{"compound": "Sr3RhN3", "space_group": "P63/m", "system": "(0001) surface, 13.1 Å film", "method": "HISS", "ionization energy [eV]": 3.17}
{"compound": "MgTe (magnesium telluride)", "space_group": "P42/mnm, No. 136", "system": "(100) slab, slab thickness = 3.9 Å", "method": "hybrid DFT (HSE06)", "ionization energy [eV]": 6.25}
{"compound": "(10-10) Al3As2Sb surface", "space_group": "P63mc, No. 186", "system": "slab thickness = 7.1 Å", "method": "DFT (PBEsol)", "ionization energy [eV]": 4.84}
{"compound": "(010) K2AuAgO4 surface", "space_group": "Amm2, No. 38", "system": "slab thickness = 4.3 Å", "method": "HSEsol", "ionization energy [eV]": 4.70}
{"compound": "(010) ordered In0.2Ga0.2Al0.6As surface", "space_group": "Cm, No. 8", "system": "slab thickness = 6.1 Å", "method": "DFT (PBEsol)", "ionization energy [eV]": 5.23}
{"compound": "MgCdI4", "space_group": "P2/m", "system": "sheet, 2 layers", "method": "DFT (LDA)", "ionization energy [eV]": 6.19}
{"compound": "(11-20) Sr2AuN surface", "space_group": "R3m, No. 160", "system": "slab thickness = 3.8 Å", "method": "DFT (PBEsol)", "ionization energy [eV]": 2.71}
{"compound": "Pb5S3Te2", "space_group": "R-3m", "system": "(010) surface, 8.7 Å film", "method": "DFT (r2SCAN)", "ionization energy [eV]": 4.76}
{"compound": "(100) Ca2AsH surface", "space_group": "P4/nmm, No. 129", "system": "slab thickness = 8.7 Å", "method": "r2SCAN+rVV10", "ionization energy [eV]": 3.08}
{"compound": "(0001) W3Te4 surface", "space_group": "R-3, No. 148", "system": "slab thickness = 7.8 Å", "method": "hybrid DFT (HSE06)", "ionization energy [eV]": 4.74}
{"compound": "TiSn4S9Se", "space_group": "Cm, No. 8", "system": "two-dimensional structure, 2L", "method": "r2SCAN+rVV10", "ionization energy [eV]": 6.41}
{"compound": "(010) K2CdO2 surface", "space_group": "Pbcn, No. 60", "system": "slab thickness = 12.3 Å", "method": "hybrid DFT (HSE06)", "ionization energy [eV]": 4.15}
{"compound": "(010) InAlBSb3 surface", "space_group": "Imm2, No. 44", "system": "slab thickness = 4.2 Å", "method": "r2SCAN+D3(BJ)", "ionization energy [eV]": 4.54}
{"compound": "(001) BaTeSe2 surface", "space_group": "C2/c, No. 15", "system": "slab thickness = 10.8 Å", "method": "hybrid DFT (HSE06)", "ionization energy [eV]": 5.35}
{"compound": "GaTaO4 (gallium orthotantalate)", "space_group": "Pnc2, No. 30", "system": "(010) slab, slab thickness = 11.6 Å", "method": "HISS", "ionization energy [eV]": 9.75}
{"compound": "(010) CsBC2F8 surface", "space_group": "P21/m, No. 11", "system": "slab thickness = 7.5 Å", "method": "N12", "ionization energy [eV]": 7.60}